First-principles data

- monoclinic hafnia (space group P21/c, #14), In–F complex (InHf–FO), charge +1, spin 1/2, on the O site with 3 Hf at a mean 2.08 Å, about C1 symmetry, nucleus: F with 2 Hf at 2.13 to 2.15 Å and 1 In at 2.38 Å, part of the defect, 2.8 Å from the atom with the most spin: PBEsol on HSE06 geometries (remark: in a test radical the isotropic part was over 25% off the all-electron value) isotropic ¹⁹F hyperfine coupling a -3.40 MHz, axial ¹⁹F hyperfine coupling b (A∥ = a + 2b) 5.37 MHz
- diamond-cubic germanium (space group Fd-3m, #227), F–vacancy complex (F_i–V_Ge), at the measured lattice, charge 0, spin 1/2, about Cs symmetry, nucleus: F with 1 Ge at 1.81 Å, part of the defect, 2.8 Å from the atom with the most spin: DFT-HSE06 (remark: sensitive to the k-mesh; in a test radical the isotropic part was over 25% off the all-electron value) isotropic ¹⁹F hyperfine coupling a 136 MHz, axial ¹⁹F hyperfine coupling b (A∥ = a + 2b) 32.5 MHz
- HfSiO4 (hafnium silicate) (space group I41/amd, #141), Ti–F complex (TiHf–FO), charge 0, spin 1/2, about Cs symmetry, nucleus: F with 1 Si at 1.65 Å and 1 Hf at 2.23 Å, part of the defect, 2.77 Å from the atom with the most spin: DD-PBE0 on HSE06 geometries isotropic ¹⁹F hyperfine coupling a 93.4 MHz, axial ¹⁹F hyperfine coupling b (A∥ = a + 2b) 14.5 MHz, net spin on the atom (in its Voronoi cell) 0.017 electrons
- zircon-type ZrSiO4, F-on-O substitution (FO), charge 0, spin 1/2, about Cs symmetry, nucleus: F with 1 Si at 1.65 Å and 1 Zr at 2.28 Å, part of the defect, 2.83 Å from the atom with the most spin: PBEsol on HSE06 geometries (remark: this charge is never the stable one; in a test radical the isotropic part was over 25% off the all-electron value) isotropic ¹⁹F hyperfine coupling a 617 MHz, axial ¹⁹F hyperfine coupling b (A∥ = a + 2b) 18.7 MHz
- wurtzite gallium nitride (space group P63mc, #186), F–As complex (F_i–As_N), charge 0, spin 1/2, about Cs symmetry, nucleus: F with 3 Ga at 2.04 to 2.15 Å and 1 As at 2.15 Å, part of the defect, 2.15 Å from the atom with the most spin: r2SCAN on HSE06 geometries (remark: this charge is never the stable one; in a test radical the isotropic part was over 25% off the all-electron value) isotropic ¹⁹F hyperfine coupling a 525 MHz, axial ¹⁹F hyperfine coupling b (A∥ = a + 2b) 233 MHz
- sapphire (aluminum oxide), Ge–F complex (GeAl–FO), charge +1, spin 1/2, about C1 symmetry, nucleus: F with 3 Al at 1.82 to 2.12 Å, part of the defect, 2.3 Å from the atom with the most spin: PBEsol on HSE06 geometries (remark: this charge is never the stable one; in a test radical the isotropic part was over 25% off the all-electron value) isotropic ¹⁹F hyperfine coupling a 795 MHz, axial ¹⁹F hyperfine coupling b (A∥ = a + 2b) 103 MHz
- hexagonal lanthana (space group P-3m1, #164), vacancy–F complex (VO–FO), charge -2, spin 3/2, on the O site with 6 La at a mean 2.73 Å and the O site with 4 La at a mean 2.39 Å, about Cs symmetry, nucleus: F with 6 La at 2.64 to 2.96 Å and 1 O at 2.97 Å, part of the defect, 2.91 Å from the atom with the most spin: DFT-HSE06 (remark: the ground state is unsure; in a test radical the isotropic part was over 25% off the all-electron value) isotropic ¹⁹F hyperfine coupling a 27.0 MHz, axial ¹⁹F hyperfine coupling b (A∥ = a + 2b) 3.49 MHz
- 4H-silicon carbide, complex of a vanadium-on-Si substitution and a F-on-C substitution, 4H polytype, charge 0, spin 1, on the hexagonal site of Si and the quasi-cubic site of C, about Cs symmetry, nucleus: F with 1 Si at 1.65 Å and 1 V at 1.95 Å, part of the defect, 1.95 Å from the atom with the most spin: DD-PBE0 on HSE06 geometries (remark: rough, as it's sensitive to the k-mesh) isotropic ¹⁹F hyperfine coupling a -5.43 MHz, axial ¹⁹F hyperfine coupling b (A∥ = a + 2b) 14.4 MHz
- quartz-type germania, Si–F complex (SiGe–FO), charge 0, spin 1/2, about C1 symmetry, nucleus: F with 1 Si at 1.60 Å, part of the defect, 2.54 Å from the atom with the most spin: DD-PBE0 on HSE06 geometries (remark: this charge is never the stable one) isotropic ¹⁹F hyperfine coupling a 666 MHz, axial ¹⁹F hyperfine coupling b (A∥ = a + 2b) 88.0 MHz, net spin on the atom (in its Voronoi cell) 0.094 electrons